First-principles data

Q: What does harmonic transition-state theory on RPBE//rev-vdW-DF2 give for the reaction SiHOC(CH3)(CHC(CH3)(O))* → acac* + SiH* on Rh(211) (acac: acetylacetonate)?
A: The log10 of the backward rate constant in s⁻¹ (300 °C, per site at unit coverages) is 5.7.

Task: estimate the harmonic transition-state theory on r2SCAN+rVV10//rev-vdW-DF2 result for RuO(C6H6)(ads) → RuO(ads) + C6H6(ads) on Ru(10-15) (remark: the same calculation in rev-vdW-DF2 missed its lab check on barriers).
Answer: log10 of the backward rate constant in s⁻¹ (300 °C, per site at unit coverages) 6.7

Task: estimate the harmonic transition-state theory on optB88-vdW//rev-vdW-DF2 result for the conversion of surface-bound Al(CH3)3F and MoO2F into surface-bound Al(CH3)2F and MoO2(CH3)F on Mo(110) (remark: the same calculation in rev-vdW-DF2 missed its lab check on barriers; a pose with a barely broken bond is lower; close to its periodic image, so may depend on the cell's size; only an estimate, as no saddle converged).
Answer: log10 of the backward rate constant in s⁻¹ (300 °C, per site at unit coverages) 6.2

Task: estimate the harmonic transition-state theory on rev-vdW-DF2 result for the reaction SiHBr* → SiH* + Br* on Si-terminated tetragonal MoSi2(112) (remark: this method missed its lab check on barriers; the surface itself rearranges).
Answer: log10 of the backward rate constant in s⁻¹ (300 °C, per site at unit coverages) 7.9

Task: estimate the harmonic transition-state theory on RPBE//rev-vdW-DF2 result for the reaction SiBr* → Br* + Si* on Si-terminated C54-TiSi2(111) (remark: the surface itself rearranges).
Answer: log10 of the backward rate constant in s⁻¹ (300 °C, per site at unit coverages) 9.4

Q: What does harmonic transition-state theory on RPBE//rev-vdW-DF2 give for the reaction Mo((CH3)3CNH)(NH)* → Mo((CH3)3CN)(NH)* + H* on Mo/N-terminated β-Mo2N(001) (remark: the program warned about an electronic state; the barrier may be too low, as DFT didn't follow the whole path)?
A: The log10 of the backward rate constant in s⁻¹ (300 °C, per site at unit coverages) is 2.3.